amorphous InZnO_x (In/Zn = 1/2), O atom (bonded to 2 In and 1 Zn; 2.87 Å from the defect) at interstitial H (charge -1; as H on metal; nearest metals Zn at 1.6 Å, In at 1.8 Å, Zn at 2.3 Å, Zn at 3.3 Å and In at 3.4 Å)
functional: HSE06 on r2SCAN geometries
remark: such values missed their lab check; a learned potential made the glass; usually not the lowest form at this charge
¹⁷O NMR quadrupolar coupling parameter C_Q: 5.26 MHz

non-crystalline InGaZnO4 formed by cooling at 3 kelvin per picosecond, O atom (bonded to 2 In and 1 Ga; 3.77 Å from the defect) at an O vacancy with one H 4.4 Å away (charge +1; as H on metal; the missing O was bonded to 2 Ga and 1 Zn; the metals nearest to the vacant site are Ga at 1.8 Å, Ga at 2.0 Å, Zn at 2.7 Å, Zn at 2.9 Å and Zn at 3.2 Å)
functional: LAK on r2SCAN geometries
remark: such values missed their lab check; a learned potential made the glass
¹⁷O NMR quadrupolar coupling parameter C_Q: 5.41 MHz

amorphous In-Zn oxide (In:Zn = 1:5), O atom (bonded to 1 In and 3 Zn at 2.02 to 2.09 Å), defect-free, quenched sample 5
functional: LAK on r2SCAN geometries
remark: such values missed their lab check; a learned potential made the glass
¹⁷O NMR quadrupolar coupling parameter C_Q: -2.79 MHz

amorphous indium gallium zinc oxide with an atomic ratio of In:Ga:Zn = 2:1:2, O atom (bonded to 2 Ga and 2 Zn; to 1 In, 1 Ga and 2 Zn without the defect; 2.58 Å from the defect) at an O vacancy holding one H (charge +1; as H on metal; the missing O was bonded to 2 Ga and 1 Zn; nearest metals Ga at 1.7 Å, Zn at 2.1 Å, Ga at 2.8 Å, Zn at 2.9 Å and In at 3.4 Å)
functional: HSE06 on r2SCAN geometries
remark: such values missed their lab check; a learned potential made the glass; includes a lasting rearrangement of the glass
¹⁷O NMR quadrupolar coupling parameter C_Q: 3.61 MHz

amorphous InZnO_x (In/Zn = 5/1), O atom (bonded to 3 In and 1 Zn; 3.71 Å from the defect) at interstitial H (charge +1; as a hydroxyl; nearest metals In at 2.6 Å, In at 2.7 Å, In at 2.8 Å, In at 2.9 Å and In at 3.1 Å)
functional: HSE06 on r2SCAN geometries
remark: such values missed their lab check; a learned potential made the glass
¹⁷O NMR quadrupolar coupling parameter C_Q: 3.32 MHz

amorphous InGaO_x (In/Ga = 1/5), O atom (bonded to 3 Ga; 2.67 Å from the defect) at an O vacancy (charge +2; the missing O was bonded to 3 Ga; nearest metals Ga at 2.1 Å, Ga at 2.5 Å, Ga at 2.8 Å, Ga at 3.1 Å and Ga at 3.2 Å)
functional: LAK on r2SCAN geometries
remark: such values missed their lab check; a learned potential made the glass
¹⁷O NMR quadrupolar coupling parameter C_Q: 5.52 MHz

amorphous InGaO_x (In/Ga = 2/1), O atom (bonded to 2 In and 2 Ga at 2.11 to 2.21 Å), sample 6, generated by quenching, no defect introduced
functional: LAK on r2SCAN geometries
remark: such values missed their lab check; a learned potential made the glass
¹⁷O NMR quadrupolar coupling parameter C_Q: -2.55 MHz

amorphous indium gallium zinc oxide with an atomic ratio of In:Ga:Zn = 3:2:1, O atom (bonded to 2 In and 1 Ga; to 2 In, 1 Ga and 1 Zn without the defect; 2.58 Å from the defect) at an O vacancy holding one H (charge -1; as H on metal; the missing O was bonded to 1 In, 1 Ga and 1 Zn; nearest metals In at 1.9 Å, Ga at 2.0 Å, Zn at 2.4 Å, In at 2.5 Å and Ga at 3.0 Å)
functional: DFT (r2SCAN)
remark: such values missed their lab check; a learned potential made the glass; it may ionize in a larger cell; metals trap two of the electrons, and in HSE06 such forms are almost never as stable as charge +1; includes a lasting rearrangement of the glass
¹⁷O NMR quadrupolar coupling parameter C_Q: 2.28 MHz
EFG asymmetry parameter η: 0.73

amorphous GaZnO_x (Ga/Zn = 1/1), O atom (bonded to 2 Ga and 1 Zn at 1.85 to 1.96 Å), sample 4, generated by quenching, no defect introduced
functional: r2SCAN with semicore states
remark: such values missed their lab check; a learned potential made the glass
¹⁷O NMR quadrupolar coupling parameter C_Q: 5.81 MHz

amorphous GaZnO_x (Ga/Zn = 2/1), O atom (bonded to 1 Ga and 2 Zn at 1.84 to 1.97 Å), sample 8, generated by quenching, no defect introduced
functional: r2SCAN with semicore states
remark: such values missed their lab check; a learned potential made the glass
¹⁷O NMR quadrupolar coupling parameter C_Q: 3.58 MHz

amorphous InGaO_x (In/Ga = 1/2), O atom (bonded to 2 In and 1 Ga; 3.43 Å from the defect) at an O vacancy holding one H (charge -1; as H on metal; the missing O was bonded to 2 In and 2 Ga; nearest metals In at 1.8 Å, Ga at 2.0 Å, In at 2.1 Å, Ga at 2.5 Å and Ga at 3.7 Å)
functional: LAK on r2SCAN geometries
remark: such values missed their lab check; a learned potential made the glass; metals trap two of the electrons, and in HSE06 such forms are almost never as stable as charge +1
¹⁷O NMR quadrupolar coupling parameter C_Q: 5.73 MHz

amorphous GaZnO_x (Ga/Zn = 1/2), O atom (bonded to 1 Ga and 2 Zn; to 1 Ga and 3 Zn without the defect; 2.11 Å from the defect) at an O vacancy (charge +2; the missing O was bonded to 1 Ga and 3 Zn; nearest metals Zn at 2.1 Å, Ga at 2.3 Å, Zn at 2.5 Å, Zn at 2.7 Å and Zn at 2.9 Å)
functional: LAK on r2SCAN geometries
remark: such values missed their lab check; a learned potential made the glass; includes a lasting rearrangement of the glass; the sign means little, as η is near 1
¹⁷O NMR quadrupolar coupling parameter C_Q: -3.33 MHz